Computed values

- Au$_3$Pt$_3$Mo$_2$ (P4mm, #99): DFT-PBE lattice constant a 3.996 Å, lattice constant c 8.253 Å
- Sb$_4$S$_3$Te$_3$, nanosheet: PBE+D3(BJ) ionization energy 5.30 eV
- NiCoGe$_2$Si$_2$ (R3m, #160): PET-OMat-S (machine-learned potential) formation energy -0.26 eV/atom
- 3C-SiC(110) surface (F$\bar{4}$3m, #216), H-terminated 9.3 Å slab: PBE+D3(BJ) surface energy relative to the bulk and H2 molecules 0.196 J/m²
- Ga$_3$AlN$_4$ (P3m1, #156), neutral vacant Al site ($\mathrm{Va_{Al}}$), supercell size: 32 atoms: TPSS net spin moment of the cell 3 μB, largest spin moment on one atom 0.525 μB
- CoAg (R-3m), (10-10) surface, 6.2 Å film: PET-OMat-S (machine-learned potential) surface energy 0.95 J/m2
- stannite Cu2HgSiTe4 (I-42m), B substituting for Si, 1 in 4: revPBE calculated gap between filled and empty levels 0.000 eV
- Al$_4$CuRh (I422, #97): RPBE density of states within about 0.4 eV of the Fermi level 0.417 states/eV per atom
- InHf$_3$N$_4$ (Pm$\bar{3}$m, #221), neutral vacant Hf site ($\mathrm{Va_{Hf}}$), 32-site supercell, all Δμ = 0 relative to the elemental phases: DFT (r2SCAN) (remark: doubtful) formation energy 1.15 eV
- AlInO$_3$ (R3c, #161): DFT-PBEsol hole mass (harmonic mean over directions) 2.686 m_e, shear modulus (Hill average) 101.8 GPa, Young's modulus (Hill average) 257.1 GPa, elastic constant C11 375.9 GPa, elastic constant C12 155.3 GPa, elastic constant C13 92.36 GPa
- Ti$_3$F$_6$Br$_4$Cl$_2$ (C2/m, #12): PET-MAD-S 1.6+D3(BJ) (machine-learned potential) (remark: doubtful: the cell and its end members may not have kept one structure) energy of mixing from TiF2Cl2 and TiF2Br2 in the Cmmm structure -1.580 meV/atom
- TiTe$_2$(001) surface (Fd$\bar{3}$m, #227), 8.1-Å-thick slab: DFT-PBEsol surface energy 0.44 J/m2
- MoWSe$_4$ (Pmmn, #59), nanosheet, number of layers: 3: PBE0@PBE ionization energy 5.45 eV
- NbZrBSi(11$\bar{2}$0) surface (R3m, #160), 5.1-Å-thick slab: RPBE (remark: doubtful: it includes the strain energy of another functional's geometry) surface energy 2.14 J/m2
- BaCuRuAs2 (I-4m2), neutral Ru-on-Cu antisite, 25-atom cell: DFT-PBE mean outward shift of the defect site's first shell of neighbours -0.022 Å, largest shift of a host atom 0.051 Å
- ZrW6 (Fmmm): TPSS density of states within about 0.4 eV of the Fermi level 0.564 states/eV per atom
- SiGe(001) surface (C2/c, #15), H-terminated 11.1 Å slab: DFT (r2SCAN) electron affinity 3.61 eV
- WCrS2Se2 (P3m1), neutral S vacancy (next to 3 W), 24-atom cell, from the pure elements: PBE+D3(BJ) formation energy 3.41 eV
- HfSiN$_2$O (Cm, #8): DFT (r2SCAN) (remark: doubtful: it includes the strain energy of another functional's geometry) formation energy -2.03 eV/atom
- Ru, (10$\bar{1}$0)-oriented film, around 9 angstroms thick, outermost ruthenium swapped out for palladium: PBE+D2 work function 4.95 eV
- C38-type AlMnGe(100) surface, 3.8-Å-thick slab: DFT (LDA) work function 4.38 eV
- VGeO$_4$ (Cmmm, #65): MACE-MPA-0 (machine-learned potential) bulk modulus 197 GPa
- kesterite-type ZnCu$_2$GeTe$_4$, Co on the Cu site ($\mathrm{Co_{Cu}}$) (site 1 of 2), doped with 25% cobalt and biaxially strained by +0.8% in the (001) plane: DFT-PBEsol (remark: doubtful: the moment doesn't fit the electron count, so bands are partly filled on this k-mesh) calculated gap between filled and empty levels 0.000 eV
- NaO$_3$Br(001) surface (P2$_1$3, #198), 10.0-Å-thick slab: DFT-PBE electron affinity 2.09 eV